Computed values

At the HSE06 level, the Ir3Sc4(0001) surface (R-3m, rhombohedral) (slab thickness = 21.9 Å) (remark: doubtful: it includes the strain energy of another functional's geometry) shows a surface energy of 1.13 J/m². According to r2SCAN+rVV10, the BaSbAsO6(11-20) surface (P312, trigonal) (slab thickness = 5.1 Å) has an ionization potential of 7.39 eV.